{"formula": "Sn6Au2Mn", "sg": "#71", "xc": "PBEsol", "ΔHf [eV per atom]": -0.08}
{"formula": "B2 RuV", "xc": "PET-OMat-S (machine-learned potential)", "ΔHf [eV per atom]": -0.22}
{"formula": "Cs2Sb", "sg": "#62", "xc": "PET-MAD-S 1.6+D3(BJ) (machine-learned potential)", "ΔHf [eV per atom]": -0.59}
{"formula": "Pb2Pd6Sc", "sg": "#189", "xc": "HSE06", "ΔHf [eV per atom]": -0.64}
{"formula": "AgPt3AlGa", "sg": "Pmc21", "xc": "HSE06", "remark": "doubtful: it includes the strain energy of another functional's geometry", "ΔHf [eV per atom]": -0.67}
{"formula": "Al4NiPtAgIr", "sg": "#38", "xc": "SCAN+rVV10", "remark": "doubtful: it includes the strain energy of another functional's geometry", "ΔHf [eV per atom]": -0.78}
{"formula": "SrMgSi4", "sg": "P6/mmm", "xc": "WC", "remark": "doubtful: it includes the strain energy of another functional's geometry", "ΔHf [eV per atom]": -0.14}
{"formula": "NbBa2Li3N4", "sg": "#15", "xc": "r2SCAN", "ΔHf [eV per atom]": -1.04}
{"formula": "CrBaP2O7", "sg": "#2", "xc": "PBEsol", "ΔHf [eV per atom]": -2.44}
{"formula": "SnMn3C", "sg": "#63", "xc": "HSE06", "remark": "doubtful: it relaxed to a cell whose proportions differ from the given one's by over 8%", "ΔHf [eV per atom]": 0.13}
{"formula": "V2W3Sn", "sg": "Cmmm", "xc": "PBEsol", "ΔHf [eV per atom]": 0.20}
{"formula": "Sn2SiSeS3", "sg": "Cm", "xc": "HSE06", "ΔHf [eV per atom]": -0.49}
{"formula": "ordered ZnGeAs0.5Sb1.5", "sg": "#5", "xc": "rSCAN", "remark": "doubtful: it includes the strain energy of another functional's geometry", "ΔHf [eV per atom]": -0.08}
{"formula": "Au2CuLa", "sg": "#63", "xc": "PBEsol", "ΔHf [eV per atom]": -0.47}
{"formula": "Au3AgC4N4S4", "sg": "#1", "xc": "PBEsol", "ΔHf [eV per atom]": 0.30}
{"formula": "Ti2Sn", "sg": "Cmcm", "xc": "HSE06", "remark": "doubtful: it includes the strain energy of another functional's geometry", "ΔHf [eV per atom]": -0.33}
{"formula": "TaSeS", "sg": "#8", "xc": "rVV10", "ΔHf [eV per atom]": -0.92}
{"formula": "irarsite (IrAsS)", "sg": "#198", "xc": "PBEsol", "ΔHf [eV per atom]": -0.66}
{"formula": "NbW2TiO8", "sg": "#44", "xc": "r2SCAN", "ΔHf [eV per atom]": -2.53}
{"formula": "AlB3N2P2", "sg": "Cm", "case": "sheet, 1 layer", "xc": "LDA", "remark": "doubtful: it includes the strain energy of another functional's geometry", "ΔHf [eV per atom]": -0.39}
{"formula": "Ni8ZnSi2", "sg": "Immm", "xc": "PBEsol", "ΔHf [eV per atom]": -0.38}
{"formula": "AuV4SiC2", "sg": "#187", "xc": "SevenNet-l3i5 (machine-learned potential)", "ΔHf [eV per atom]": -0.48}
{"formula": "Y2TaNbO8", "sg": "C2", "xc": "PBEsol", "ΔHf [eV per atom]": -3.33}
{"formula": "ordered Sr0.5Ca0.5TaNO2", "sg": "#6", "xc": "r2SCAN", "ΔHf [eV per atom]": -2.68}